Simulation summary

trigonal CsAu3Se2 in P-3m1; SCAN; hole mass (harmonic mean over directions): 0.562 m_e
tetragonal BaAg2S2 in I4/mmm; PBEsol (remark: doubtful); hole mass (harmonic mean over directions): 0.845 m_e
tetragonal AlBN2 in P-4m2; PBE (remark: doubtful); hole mass (harmonic mean over directions): 0.719 m_e
wurtzite cadmium(II) selenide in P63mc, P = 4 GPa; PBEsol; hole mass (harmonic mean over directions): 0.182 m_e; shear modulus (Hill average): 11.54 GPa; Young's modulus (Hill average): 32.84 GPa; elastic constant C11: 85.76 GPa; elastic constant C12: 66.07 GPa [expt.: CdSe (P63mc) at ambient pressure: hole mass 0.6 m_e, shear modulus 15.3 GPa, Young's modulus 42 GPa; CdSe (hexagonal, P63mc) at ambient pressure: C11 74.1 GPa (single crystal, 298 K), C12 45.16 GPa (single crystal, 298 K)]